Crystal, Case, Functional, Remark, "Lu segregation energy relative to the film center, negative when favorable [eV per Lu]"
a free-standing (-111) film of 6 cation layers cut from monoclinic (P21/c) Hf0.5Zr0.5O2, "Hf and Zr in alternate planes, bare, doped with 2 Lu for Hf and 1 O vacancy per 44 Å² cell, dopants in the outermost cation layer", one-shot HSE06 on r2SCAN+rVV10 orbitals and geometries, the same calculation in r2SCAN+rVV10 missed its lab check, -0.802